First-principles data

With RPBE//r2SCAN+rVV10, we obtain for the removal of one surface atom as H2O(g) on rearranged form of fluorinated α-Al2O3(1-102), with terminal F and bridging F, after adsorbing 1.6 HF per nm² (lateral cell area of 1.22 nm²) (remark: not checked against measurements; a rebuilt layer, which a real surface needn't reach; an upper bound) a removal energy (at the easiest site found, with any ligands taken from the surface) of 2.42 eV. With r2SCAN+rVV10, we obtain for the removal of one surface atom as SiF(g) on Si(111)-(2×2) with adatoms and rest atoms and 2.0 HF nm⁻² adsorbed on the initially clean surface (lateral cell area of 1.53 nm²) (remark: not checked against measurements; a rebuilt layer, which a real surface needn't reach; an upper bound) a removal energy (at the easiest site found, with any ligands taken from the surface) of 4.72 eV. Calculations on the removal of one surface atom as MgF2(g) on fluorinated MgO(111) (13.1 nm⁻² bridging F) after adsorption of 8.7 nm⁻² HF (lateral cell area of 0.92 nm²) with rev-vdW-DF2//r2SCAN+rVV10 (remark: not checked against measurements; a rebuilt layer, which a real surface needn't reach; an upper bound) yield a removal energy (at the easiest site found, with any ligands taken from the surface) of 4.60 eV. With r2SCAN+rVV10, we obtain for the removal of one surface atom as SiF4(g) on initially pristine α-quartz SiO2(0001) siloxane surface in which 2.8 oxygen atoms per nm² have each been exchanged for 2 F (lateral cell area of 1.44 nm²) (remark: not checked against measurements; an upper bound) a removal energy (at the easiest site found, with any ligands taken from the surface) of 6.98 eV. Calculations on the removal of one surface atom as SiBr(g) on initially bare 4H-SiC(11-20) slab + 3.7 Br nm⁻² (lateral cell area of 1.07 nm²) with RPBE//r2SCAN+rVV10 (remark: not checked against measurements; an upper bound) yield a removal energy (at the easiest site found, with any ligands taken from the surface) of 3.68 eV. Calculations on the removal of one surface atom as ZrBr(g) on Br adsorbed on clean ZrN(100), coverage 9.5 nm⁻² (lateral cell area of 0.84 nm²) with r2SCAN+rVV10 (remark: not checked against measurements; an upper bound) yield a removal energy (at the easiest site found, with any ligands taken from the surface) of 7.40 eV. With RPBE//r2SCAN+rVV10, we obtain for the removal of one surface atom as RhCl3(g) on bare Rh(111) following chlorine adsorption, 4.0 × 10¹⁴ cm⁻² Cl added (lateral cell area of 0.75 nm²) (remark: not checked against measurements; an upper bound; its electronic state is in doubt; r2SCAN+rVV10's magnetism here may be an artefact) a removal energy (at the easiest site found, with any ligands taken from the surface) of 5.49 eV. With r2SCAN+rVV10, we obtain for the removal of one surface atom as GeH(g) on Ge(110), with one H on each top Ge atom (1.36 nm² cell) (remark: not checked against measurements; an upper bound) a removal energy (at the easiest site found, with any ligands taken from the surface) of 5.27 eV. Calculations on the removal of one surface atom as GaH(g) on H adsorbed on clean GaAs(110), coverage 5.9 nm⁻² (lateral cell area of 1.35 nm²) with rev-vdW-DF2//r2SCAN+rVV10 (remark: not checked against measurements; an upper bound) yield a removal energy (at the easiest site found, with any ligands taken from the surface) of 3.05 eV. Calculations on the removal of one surface atom as Mo(g) on bare Mo(211) following nitrogen adsorption, 12.4 × 10¹⁴ cm⁻² N added (lateral cell area of 0.97 nm²) with r2SCAN+rVV10 (remark: not checked against measurements; a rebuilt layer, which a real surface needn't reach; an upper bound; its electronic state is in doubt; r2SCAN+rVV10's magnetism here may be an artefact) yield a removal energy (at the easiest site found, with any ligands taken from the surface) of 7.26 eV. With rev-vdW-DF2//r2SCAN+rVV10, we obtain for the removal of one surface atom as GeCl4(g) on initially adsorbate-free p(2×2) buckled-dimer Si0.5Ge0.5(100), bearing 3.3 adsorbed Cl atoms per nm² (lateral cell area of 1.23 nm²) (remark: not checked against measurements; an upper bound; one random arrangement of the alloy) a removal energy (at the easiest site found, with any ligands taken from the surface) of 6.18 eV. Calculations on the removal of one surface atom as InH(g) on H adsorbed on clean InP(110), coverage 10.9 nm⁻² (lateral cell area of 1.47 nm²) with HSE06//r2SCAN+rVV10 (remark: not checked against measurements; a rebuilt layer, which a real surface needn't reach; an upper bound) yield a removal energy (at the easiest site found, with any ligands taken from the surface) of 2.85 eV. Calculations on the removal of one surface atom as SrF2(g) on initially bare tetragonal SrTiO3(001), TiO2-ended, after replacing 7.4 O per nm² by 2 F each (1.21 nm² cell) with HSE06//r2SCAN+rVV10 (remark: not checked against measurements; a rebuilt layer, which a real surface needn't reach; an upper bound; the slab may be too thin) yield a removal energy (at the easiest site found, with any ligands taken from the surface) of 3.86 eV. With r2SCAN+rVV10, we obtain for the removal of one surface atom as NH3(g) on GaN(0001) with three F for every four top Ga atoms, after adsorption of 7.6 HF per nm² (lateral cell area of 1.05 nm²) (remark: not checked against measurements; a rebuilt layer, which a real surface needn't reach; an upper bound; the polar slab has an unscreened field) a removal energy (at the easiest site found, with any ligands taken from the surface) of 2.16 eV. Calculations on the removal of one surface atom as CF(g) on initially bare diamond(100), with symmetric dimers (2×1), after adsorbing 15.8 HF per nm² (lateral cell area of 1.01 nm²) with rev-vdW-DF2//r2SCAN+rVV10 (remark: not checked against measurements; an upper bound; r2SCAN+rVV10's magnetism here may be an artefact) yield a removal energy (at the easiest site found, with any ligands taken from the surface) of 9.00 eV. With r2SCAN+rVV10, we obtain for the removal of one surface atom as NH3(g) on β-Si3N4(0001) with 6.0 OH and 6.0 NH per nm², after adsorbing 1.3 HCl per nm² (1.50 nm² cell) (remark: not checked against measurements; a rebuilt layer, which a real surface needn't reach; an upper bound; the starting surface has a lower form) a removal energy (at the easiest site found, with any ligands taken from the surface) of 3.75 eV.